Simulation summary

HLE17 run on TaFeTe₃ (space group P2₁/m, #11), FM finished: net magnetic moment μ = 0.4 Bohr magnetons per atom